DFT results

At the r2SCAN level, SnGeS2 (Pmc21) shows a hole mass in the heaviest direction of 1.10 mₑ, a holes' distance to the next band at their edge of 0.42 eV, a holes' least distance to the next band, among the states near their edge of 0.25 eV and a distance from the holes' edge to the other spin's of 0.00 eV.